compound  symmetry  case  functional  remark  result
RhZnCu4  F-43m  -  DFT-PBEsol  -  direction-averaged ω_p 4.913 eV; mean ρ_0 × λ over crystal directions 10.64 10⁻¹⁶ Ω m²; Poisson's ratio ν_H in the Hill approximation 0.351; longitudinal wave speed c_L in a polycrystal 5.070 km/s; shear sound speed (polycrystalline) 2.430 km/s; elastic-constant Debye temperature T_D 352.9 K
Lu2SSeH2  P-3m1  -  DFT-r2SCAN  -  harmonic average of the effective mass of holes over crystal directions 0.230 m0
Sr3CdIn2  P4/mmm  -  DFT-r2SCAN  -  volume per atom 33.4 Å^3/atom
ordered In0.25Al0.75Sb  #215  at p = 3 GPa  evGW0@r²SCAN  -  theoretical band gap E_g 1.53 eV
Zr3Nb3Ir2  R32  -  OFR2  doubtful: it includes the strain energy of another functional's geometry  enthalpy of formation -0.44 eV per atom
Rb2ZnSnTe4  #121  -  PET-OMAD-S (machine-learned potential)  -  elastic constant C44 9.32 GPa; Poisson's ratio ν_H in the Hill approximation 0.250; longitudinal wave speed c_L in a polycrystal 2.476 km/s; shear sound speed (polycrystalline) 1.430 km/s; elastic-constant Debye temperature T_D 146.1 K
cubic BaMoO3  -  under uniaxial strain of +1% in the [001] direction, other dimensions fixed  DFT-r2SCAN  -  lowest Γ-point phonon frequency excluding acoustic modes (imaginary reported as negative) 141.0 cm^-1
KNa2P  #225  -  PET-OMat-S+D3(BJ) (machine-learned potential)  -  Voigt–Reuss–Hill shear modulus 17.72 GPa; VRH Young's modulus 43.44 GPa; elastic constant C11 45.07 GPa; elastic constant C12 17.03 GPa; elastic constant C44 20.73 GPa; Poisson's ratio ν_H in the Hill approximation 0.226
NaBiHf2O6  #44  +1% uniaxial deformation along [001]  DFT-HSE06  -  maximum first-shell bond length around bismuth 2.706 Å; mean transverse strain ε_trans -0.233 %
ScNi4Zn  F-43m  -  SCAN  -  volume per atom 12.3 Å^3/atom
SrCd3S4  #123  lattice fixed to that of SrCa3S4  AK13  -  theoretical band gap E_g 0.91 eV
TiCuAl2  P4/mmm  -  DFT-PBEsol  -  electronic density of states near the Fermi level (within about 0.2 eV) 0.464 states/eV per atom; mean carrier speed at the Fermi energy 4.566 10⁵ m/s; Voigt–Reuss–Hill shear modulus 81.22 GPa; VRH Young's modulus 200.6 GPa; elastic constant C11 214.2 GPa; elastic constant C12 79.14 GPa
RbKNa2SeS  #44  -  DFT-r2SCAN  -  theoretical direct band gap 2.825 eV
TiNi2Al3  #123  -  DFT-HSE06  doubtful: it includes the strain energy of another functional's geometry  enthalpy of formation -0.64 eV per atom
AgInSTe  #24  -  DFT-HSE06  -  theoretical direct band gap 1.157 eV
CaLaPt2Zn2  #164  -  DFT-HSE06  -  lowest Γ-point phonon frequency excluding acoustic modes (imaginary reported as negative) 60.03 cm^-1